Computed values

## zinc-blende CdSe in F-43m
r2SCAN + spin-orbit coupling results
remark: The undoped crystal's own electrons and holes change the coefficient by 10 μV/K or more up to 10¹⁸ per cm³ at 900 K, and the second set's often at heavier doping and lower temperature too. Those values hang on the gap, and on giving electrons and holes the same relaxation time. r2SCAN usually makes a gap too narrow. HSE06 gives these bands a gap of 1.39 eV
intrinsic S at T = 600 K (DOS scattering model): -785 uV/K
intrinsic S at T = 900 K (DOS scattering model): -515 uV/K

## ordered Ga0.5Al0.5Sb in I-42d
HSE06 + spin-orbit coupling results
intrinsic S at T = 600 K (DOS scattering model): 100 uV/K
intrinsic S at T = 900 K (DOS scattering model): 159 uV/K